{"formula": "β-Si₃N₄(0001) with NH₂ and NH coverages of 6.0 and 6.0 nm⁻²", "case": "band of the rock of CH2 bonded to C and Ru (mixed with the rock of CH3 bonded to C; twist of CH2 bonded to C and Ru; one mode per cell) at the reacting site after the step Ru(dmbd)(CO)3 → Ru(dmbd)(CO)2* + CO (dmbd = 2,3-dimethylbutadiene), 1.5 nm² cell", "xc": "r2SCAN+rVV10", "remark": "the product may have lower forms", "portion of the band attributable to the stated motion [%]": 27}